First-principles data

When the aqueous cleavage of the Ge-O bond of GeH2(SiH3)-OH (a cluster model of SiGe) by F⁻ (3 further explicit waters, etchant at 1 mol/L, associative path) is calculated with PBE0-D3(BJ)/SMD//B3LYP-D4 (remark: this method missed its lab check), the Gibbs energy of the addition intermediate at 25 °C measured from the isolated reactants is 47.8 kJ/mol and the ΔGPC relative to isolated reactants (T = 25 °C) is 80.5 kJ/mol.
When the aqueous Ga(OH)2(H2O)-NHGa(OH)2(H2O) + NH3 reaction (Ga–N cleavage, GaN cluster model) (1 M etchant, 3 more waters treated explicitly, bond from the metal to the incoming group forms first) is calculated with PBE0-D3(BJ)/SMD//B3LYP-D4 (remark: this method missed its lab check; includes the metal's uptake of water; the metal may hold too few waters; forms with a further bridge, which can be much lower, were left out), the relative free energy of the pre-cleavage intermediate carrying a new non-aqua ligand on the metal (25 °C, sum of isolated reactants set to zero) is -19.1 kJ/mol.
We ran ωB97M-V/SMD//B3LYP-D4 on H3PO4-induced Si–Si bond scission in the silicon model cluster Si(OH)3–SiH3 in the aqueous phase (3 added explicit waters, c(etchant) = 1 mol/L, along the associative path) (remark: this method missed its lab check) and found that its Gibbs energy of the addition intermediate at 25 °C measured from the isolated reactants is 50.8 kJ/mol.
When Si–N bond scission by aqueous HF/H3PO4 in the SiN_x model cluster Si(OH)3-NHSiH3 (extra explicit H2O: 3, etchant: 1 mol/L, preassociated, mechanism: associative) is calculated with LC-ωPBE-D3(BJ)/SMD//B3LYP-D4 (remark: this method missed its lab check), the Gibbs energy of the addition intermediate at 25 °C measured from the isolated reactants is -20.8 kJ/mol.
When the Si–Si cleavage step in silicon wet etching by aqueous OH⁻ with N(CH3)4⁺ (cluster model SiHF2-SiH3) (extra explicit H2O: 3, etchant: 1 mol/L, preassociated, mechanism: associative) is calculated with LC-ωPBE-D3(BJ)/SMD//B3LYP-D4 (remark: this method missed its lab check), the Gibbs energy of the addition intermediate at 25 °C measured from the isolated reactants is -62.3 kJ/mol, the free energy of the second transition state (Si–Si bond breaking with hydrogen transfer) with respect to the isolated reactants at 25 °C is 7.3 kJ/mol and the ΔGPC relative to isolated reactants (T = 25 °C) is -165.5 kJ/mol.